First-principles data

Li2CeO3 (C2/m, #12) by r2SCAN -> V/N 12 A^3/atom